Simulation summary

| formula | system | method | calculated CBM − VBM energy difference with spin-orbit interaction (negative for overlap) [eV] |
|---|---|---|---|
| sulvanite Cu3NbS4 | temperature: 300, doping: 20 | r2SCAN's bands with HSE06's correction to the gap (with spin-orbit coupling) | 2.57 |